DFT results

[DFT (PBEsol)] Sr2Pd4P3Sb (space group P-4m2), neutral Pd vacancy (site 3 of 3), 30-atom cell: D(E) averaged from about 0.4 eV below to about 0.4 eV above EF = 0.476 states/eV per atom
[DFT (PBEsol)] orthorhombic Hf5Co2Sb (space group Fmmm), neutral Sb vacancy, 32-atom cell, μi = μi(pure element) (remark: doubtful: it relaxed to a cell whose proportions differ from the given one's by over 8%): E_f = 4.00 eV
[DFT (r2SCAN)] orthorhombic LaAu2ZnGa (space group F222): lattice parameter along the a axis = 6.142 Å, b lattice parameter = 6.187 Å, unit cell dimension c = 11.06 Å, density = 10.56 g/cc, average distance from each atom to its closest neighbor = 2.743 Å, avg. distance from Ga to its 4 NNs = 2.588 Å
[hybrid DFT (HSE06)] triclinic Pb7S4Se3 (space group P1), neutral S vacancy (site 4 of 4), 28-atom simulation cell: calculated energy gap between occupied and unoccupied states = 0.000 eV
[SG4] Ba3SrPt3 (space group R-3): D(E) averaged from about 0.4 eV below to about 0.4 eV above EF = 0.491 states/eV per atom
[DFT (r2SCAN)] In2PSb (space group P1), neutral In vacancy (site 2 of 4), 32-atom cell: mean outward displacement of first-shell atoms from the defect site = -0.396 Å, maximum host-atom displacement = 0.561 Å
[DFT (PBEsol)] triclinic Cu4Si2TeSe5 (space group P1): volume = 21.1 Å3/atom
[DFT (r2SCAN)] tetragonal Y2Sb (space group P4/nmm), (101) slab, 11.7 Å thick: average distance from each atom to its closest neighbor = 3.108 Å, vertical distance between the film's topmost and bottommost nuclei = 10.30 Å, shortest interatomic contact = 2.957 Å
[DFT (r2SCAN)] CdHgSeTe (space group P3m1), neutral Te-on-Cd antisite (next to 4 Se), 32-atom cell: calculated energy gap between occupied and unoccupied states = 0.000 eV
[SOGGA] Ba2MgAl3Ge4 (space group C222): D(E) averaged from about 0.4 eV below to about 0.4 eV above EF = 0.310 states/eV per atom
[LDA (VWN)] rhombohedral Nb3N2 (space group R-3c), (0001) slab, 10.3 Å thick: D(E) averaged from about 0.2 eV below to about 0.2 eV above EF = 0.666 states/eV per atom
[r²SCAN+D3(BJ)] antiperovskite Ba3SnO, La on the Ba site, doped with 4.17% lanthanum: calculated energy gap between occupied and unoccupied states = 0.000 eV
[DFT (PBEsol)] rhombohedral HgGa4Sb4Te (space group R3m), (11-20) slab, 4.4 Å thick: calculated band gap Eg = 0.99 eV
[rev-vdW-DF2] monoclinic WMo3ReS10 (space group Cm): D(E) averaged from about 0.4 eV below to about 0.4 eV above EF = 0.428 states/eV per atom
[hybrid DFT (HSE06)] hexagonal CoIn8 (space group P-62m), (10-10) slab, 20.2 Å thick (remark: doubtful: it includes the strain energy of another functional's geometry): surface energy = 0.50 J m-2
[optB88-vdW] AlB2-type scandium diboride (space group P6/mmm), Pb on the Sc site, on 1 of 8 sublattice sites: D(E) averaged from about 0.4 eV below to about 0.4 eV above EF = 0.317 states/eV per atom